- reaction Co(EtCp)* → Co* + (EtCp)* on Co(0001): harmonic transition-state theory on r2SCAN+rVV10//rev-vdW-DF2 (remark: the same calculation in rev-vdW-DF2 missed its lab check on barriers; the saddle has no imaginary mode on a rigid slab) decadic logarithm of the forward rate coefficient in s⁻¹ at 200 °C 5.9, decadic logarithm of the forward rate coefficient in s⁻¹ at 300 °C 7.0, decadic logarithm of the forward rate coefficient in s⁻¹ at 400 °C 7.8, log10 of the site-normalized backward rate constant in s⁻¹ at unit coverages, 300 °C 8.5
- second transition state in the aqueous cleavage of the Si-O bond of Si(OSiH3)2(OH)-OSiH3 (a cluster model of SiO2) by water (helped by H2PO4⁻), 3 further explicit waters, etchant at 1 mol/L, associative path; at this point: H transfer: ωB97M-V/SMD//B3LYP-D4 Si-O WBO (bond to leaving group) 0.52, charge of the central Si in Knizia's intrinsic atomic orbital scheme 1.86 e, q_IAO(leaving O) -0.99 e